First-principles data

| formula | system | method | remark | result |
|---|---|---|---|---|
| amorphous HfO2 with 6.7 OH per nm² | C atom (bonded to 3 H and Si; one of 2 alike) of intact adsorbed SiMe2(NMe2)2, coverage 0.84 per nm² | HSE06 ΔSCF on r²SCAN+rVV10 geometries | its lab check passed, but had no case like this; one small patch, and a learned potential made the glass | C 1s core-level binding energy (CLBE, from the surface's pre-adsorption vacuum level, aligned to one measured peak) 288.70 eV |
| thermal ALD of RuAl on Al-terminated RuAl(100) from Ru(chd)(CO)3, then Al(CH3)3 | doses: 10 Pa for 2 s then 100 Pa for 10 s, with 5 s purges, chd: 1,3-cyclohexadiene | a mean-field microkinetic model on RPBE//rev-vdW-DF2 (worse than guessing on published processes) | this model missed its lab check; growth from the precursor alone may be false; the model has no sink for the precursor's carbon, so any that stays limits growth; no growth of RuAl; that may be false, as this functional puts deposition too far uphill; the co-reactant alone keeps depositing its own metal; not yet steady | net per-cycle Al growth at 400 °C 0.12 atoms/nm²; net per-cycle Ru growth at 400 °C 0.00 atoms/nm² |